First-principles data

the reaction MoOCl4* → MoCl4* + O* on Mo(110) precovered with 14.3 Zn per nm² (1.12 nm² cell) was studied in optB88-vdW//rev-vdW-DF2 (remark: the same calculation in rev-vdW-DF2 missed its lab check on clean surfaces' barriers; only an estimate, as no saddle converged; it binds differently on the clean surface), where its energy of the transition state less that on the clean surface, both relative to the gas equals 4.82 eV. Within RPBE//r²SCAN+rVV10, the etch step (*O)2SiF2 + HCl(g) → (*O)SiClF2 + *OH (HCl breaking the Si-O back bond; once the site has reacted with 1 HF) on α-cristobalite SiO₂ (101) slab, NH₂ coverage 4.9 nm⁻² (1.63 nm² cell) (remark: not checked against measurements; a proton is already shared or passed in the adsorbed state; the surface is metastable, as it has a lower form) is found to have an adsorption energy before reaction (negative if bound) of -0.29 eV.